Calculations on tetragonal (P42/nmc) Hf0.5Zr0.5O2 with Al on 6.25% of the cation sites, Ti on 3.12% of the cation sites and compensating vacancies on 1.56% of the O sites (stress-free, one quasi-random Zr15Hf14Al2TiO63 cell) with r2SCAN+rVV10 (remark: this method missed its lab check; the tetragonal cell is distorted, and is tetragonal only on average) yield an energy relative to the polar Pca21 phase of -11.0 meV per formula unit.
With HSE06 on r2SCAN+rVV10 geometries, we obtain for (Al, P):Hf₀.₅Zr₀.₅O₂, antipolar orthorhombic Pbca, Al/(all cations) = 6.25%, P/(all cations) = 6.25% (zero stress, one Hf₁₄Zr₁₄Al₂P₂O₆₄ special quasirandom structure (SQS)) (remark: not checked against measurements) an energy relative to the polar Pca21 phase of 42.9 meV per formula unit.
Calculations on tetragonal (P42/nmc) ZrO2 with Al on 3.12% of the cation sites and V on 3.12% of the cation sites (stress-free, one quasi-random Zr30AlVO64 cell) with HSE06 on r2SCAN+rVV10 geometries (remark: the same calculation in r2SCAN+rVV10 missed its lab check) yield an energy relative to the polar Pca21 phase of -3.8 meV per formula unit.
Calculations on monoclinic (P21/c) Hf0.5Zr0.5O2 with Ag on 6.25% of the cation sites and compensating vacancies on 4.69% of the O sites (stress-free, one quasi-random Hf15Zr15Ag2O61 cell) with DFT-LDA (remark: not checked against measurements) yield an energy relative to the polar Pca21 phase of -34.3 meV per formula unit.
With r2SCAN+rVV10, we obtain for scandium and chlorine co-doped monoclinic ZrO₂ (P21/c) with cation-site and anion-site dopant fractions of 6.25% and 3.12% respectively (zero stress, one Zr₃₀Sc₂O₆₂Cl₂ special quasirandom structure (SQS)) (remark: not checked against measurements) an energy relative to the polar Pca21 phase of -42.2 meV per formula unit.
With r2SCAN meta-GGA, we obtain for (Ca, Ta):Hf₀.₅Zr₀.₅O₂, antipolar orthorhombic Pbca, Ca/(all cations) = 6.25%, Ta/(all cations) = 12.5% (zero stress, one Hf₁₃Zr₁₃Ta₄Ca₂O₆₄ special quasirandom structure (SQS)) (remark: not checked against measurements) an energy relative to the polar Pca21 phase of -10.7 meV per formula unit.
Calculations on tetragonal (P42/nmc) Hf0.75Zr0.25O2 with Si on 3.12% of the cation sites (stress-free, one quasi-random Hf23Zr8SiO64 cell) with r2SCAN+rVV10 (remark: this method missed its lab check; the tetragonal cell is distorted, and is tetragonal only on average) yield an energy relative to the polar Pca21 phase of 11.2 meV per formula unit.
Calculations on P42/nmc-phase ZrO₂ containing Al on 12.5% of cation sites and compensating vacancies on 3.12% of O sites, with the dopants grouped on neighbouring sites (fully relaxed Zr₂₈Al₄O₆₂ supercell) with DFT (PBEsol) (remark: the same calculation in r2SCAN+rVV10 missed its lab check) yield an energy relative to the polar Pca21 phase of -12.5 meV per formula unit.